Computed values

Compound  Space group  Method  Formation energy [eV/atom]
C9Si  R3m  GGA-PBEsol  0.30
AlZnLa  Imma  GGA-PBEsol  -0.42
Zn2Fe2Ge  P-3m1  GGA-PBEsol  0.01
PbGa2Ni2  P-3m1  r²SCAN  -0.07
In4PdNi3  Im-3m  RPA@r²SCAN  -0.25
AlTi2  P63/mmc  MACE-MPA-0 (machine-learned potential)  -0.33
AuBe2  Fd-3m  GGA-PBEsol  -0.17
K3Br2Cl  Cmcm  r²SCAN  -2.10